calcium copper gallium germanide CaCuGa2Ge (I4mm) | r2SCAN-L | enthalpy of formation: -0.40 eV/atom
yttrium nickel silicide YNiSi (P-6m2) | r2SCAN (remark: doubtful: it relaxed to a cell whose proportions differ from the given one's by over 8%) | enthalpy of formation: -0.82 eV/atom
cesium beryllium arsenide CsBe4As3 (P4/mmm) | PET-OMAD-S (machine-learned potential) | enthalpy of formation: -0.27 eV/atom
Ga2TeS4 (C2/m) | vdW-DF2 | enthalpy of formation: -0.52 eV/atom